When monoclinic Sn1 Te5 (111) (P2/m, no. 10) is calculated with r²SCAN+rVV10, the surface energy is 0.36 J/m2.
When cubic Ca4 O19 Ru6 (I23, no. 197) is calculated with Meep, on r²SCAN with the gap of HSE06, the wire-grid extinction ratio at 248 nm is 15.7 dB and the wire-grid transmittance at 248 nm is 51 %.